DFT results

Task: estimate the PBEsol on r2SCAN geometries result for the point defect Rh_Ni in nickel monoaluminide (Pm-3m, no. 221) (remark: not checked against measurements).
Answer: dissolution energy of Rh with elemental bulk Rh and Ni as reference states -0.57 eV

Q: What does PBEsol ΔSCF on r2SCAN+rVV10 geometries give for a surface Cu atom (bonded to 9 Cu, and to In of the adsorbate; level with the adsorbate-free surface's top heavy atom; one of 3 alike) beside reacted (3-dimethylaminopropyl)dimethylindium (split into C6H15InN (on Cu) and CH3 (on Cu)) on bare Cu(111) surface (areal coverage of 1.14 per square nanometer) (remark: its lab check passed, but had no case like this; other products may be lower)?
A: The Cu 2p3/2 core-level binding energy (CLBE, Fermi-level reference, aligned to one measured peak) is 932.72 eV and the XPS chemical shift of Cu 2p3/2 from the substrate component is -0.09 eV.